r²SCAN+rVV10 gives the reaction Ge-H* + Ta(NMe2)5 → Ge-NMe2* + TaH(NMe2)4 (ligand's swap with surface hydrogen) on H-passivated Ge(100)-(2×1), each dimer atom bonded to one H (in-plane supercell area 1.28 nm²) (remark: the saddle covers only part of the step) a zero-point energy correction to the activation energy from the adsorbed state of 0.01 eV and a ZPE contribution to the saddle-point energy relative to the separated reactants of 0.02 eV.
r²SCAN+rVV10 predicts that the etch step (*O)3SiF + HF(g) + NH3(g) → (*O)2SiF2 + *OH + NH3(g) (HF breaking the Si-O back bond, with NH3 as the proton's relay) on α-quartz SiO2(10-10) with 7.6 × 10¹⁴ vicinal silanols cm⁻² (A_cell = 1.31 nm²) (remark: a proton is already shared or passed in the adsorbed state; the reference surface relaxed to a lower form) has a ZPE correction to the activation energy from the adsorbed state of -0.06 eV and a zero-point energy correction to the co-adsorption energy of the two reactant molecules of 0.24 eV.